| Crystal | System | Functional | Remark | Result |
|---|---|---|---|---|
| first transition state in the aqueous oxidation of the Si-Sn bond of SiF3-SnH3 (a cluster model of SiGeSn) by H2O2 | 3 further explicit waters, etchant at 1 mol/L, multistep oxidation; at this point: Si-O forms and H transfer | ωB97M-V/SMD//B3LYP-D4 | - | Si-Sn Wiberg bond order (bond to the leaving group) 0.89; central Si atomic charge (IAO) 1.59 e; IAO-derived partial atomic charge on the Sn being displaced 0.42 e; Wiberg bond index (WBI) for the incipient Si–O bond 0.36 |
| first intermediate in the aqueous oxidation of the Si-Sn bond of SiF3-SnH3 (a cluster model of SiGeSn) by HO2⁻ | 3 further explicit waters, etchant at 1 mol/L, multistep oxidation; at this point: adduct | ωB97M-V/SMD//B3LYP-D4 | - | Si-Sn Wiberg bond order (bond to the leaving group) 0.86; central Si atomic charge (IAO) 1.59 e; IAO-derived partial atomic charge on the Sn being displaced 0.39 e; Wiberg bond index (WBI) for the new Si-O bond 0.72 |
| first transition state in the aqueous oxidation of the Si-Sn bond of Si(OH)3-SnH3 (a cluster model of SiGeSn) by peracetic acid | 3 further explicit waters, etchant at 1 mol/L, multistep oxidation; at this point: Si-O forms | ωB97M-V/SMD//B3LYP-D4 | - | Si-Sn Wiberg bond order (bond to the leaving group) 0.83; central Si atomic charge (IAO) 1.52 e; IAO-derived partial atomic charge on the Sn being displaced 0.32 e; Wiberg bond index (WBI) for the incipient Si–O bond 0.22 |
| first transition state in the aqueous oxidation of the Si-Sn bond of Si(OH)3-SnH3 (a cluster model of SiGeSn) by H2O2 | 3 further explicit waters, etchant at 1 mol/L, multistep oxidation; at this point: Si-O forms | ωB97M-V/SMD//B3LYP-D4 | the vibrations don't confirm a saddle | Si-Sn Wiberg bond order (bond to the leaving group) 0.88; central Si atomic charge (IAO) 1.47 e; IAO-derived partial atomic charge on the Sn being displaced 0.42 e; Wiberg bond index (WBI) for the incipient Si–O bond 0.27 |
| the second transition state in the aqueous cleavage of the Si-Sn bond of Si(OH)3-SnH3 (a cluster model of SiGeSn) by HF2⁻ | 3 further explicit waters, etchant at 1 mol/L, associative path; at this point: Si-Sn breaks | ωB97M-V/SMD//B3LYP-D4 | - | Si-Sn Wiberg bond order (bond to the leaving group) 0.42; central Si atomic charge (IAO) 1.82 e; IAO-derived partial atomic charge on the Sn being displaced -0.05 e |
| first saddle point along the reaction coordinate for Si–Sn cleavage by HF₂⁻ in water (SiGeSn modeled as a SiH₂(OH)-SnH₃ cluster) | 3 further explicit waters, etchant at 1 mol/L, direct path with no adduct; at this point: Si-F forms, Si-Sn breaks and 2 H transfers | ωB97M-V/SMD//B3LYP-D4 | - | Si-Sn Wiberg bond order (bond to the leaving group) 0.88; central Si atomic charge (IAO) 0.90 e; IAO-derived partial atomic charge on the Sn being displaced 0.34 e; Wiberg bond index (WBI) for the incipient Si–F bond 0.14 |